Calculated properties

| compound | method | remark | activation barrier from the separately adsorbed reactants [eV] |
|---|---|---|---|
| the reaction MoO(OH)I2* + H* → MoOI2* + H2O* on Mo(111) | optB88-vdW//rev-vdW-DF2 | the same calculation in rev-vdW-DF2 missed its lab check; the barrier may be far too high, as the path may not begin at the reactant's lowest pose; probably too high; only an estimate, as no saddle converged | 2.53 |
| reaction RuCp2* + O* → Ru(Cp)* + cyclo[CH(O)CHCHCHCH]* on Ru(10-11) | r2SCAN+rVV10//rev-vdW-DF2 | the same calculation in rev-vdW-DF2 missed its lab check; the path may rise further; only an estimate, as no saddle converged | 1.24 |
| the reaction MoH* + H* → Mo* + H2* on Si-terminated tetragonal MoSi2(112) | RPBE//rev-vdW-DF2 | probably too high; only an estimate, as no saddle converged | 0.85 |
| Al(CH₃CH(CH₂)CH₃)3* + CoCl₂* → Al(CH₃CH(CH₂)CH₃)3Cl* + CoCl* on the Al/Co-terminated CoAl(110) surface | r2SCAN+rVV10//rev-vdW-DF2 | the same calculation in rev-vdW-DF2 missed its lab check; the energy of spin polarization is rev-vdW-DF2's; the program warned about an electronic state; may be too high, as its change with spin is borrowed; only an estimate, as no saddle converged; the slab's lower magnetic state isn't used; the top lies below the separated reactants or products | 0.10 |